Crystal & Space group & Method & Result \\
\hline
Y$_{3}$Hf$_{2}$ZrP$_{6}$ & C2/m & r²SCAN & average distance from Hf to its 6 nearest neighbors 2.651 Å; average distance from Zr to its 6 nearest neighbors 2.674 Å \\
HfSnS$_{4}$ & Pnc2 & r²SCAN & average distance from Hf to its 6 nearest neighbors 2.540 Å \\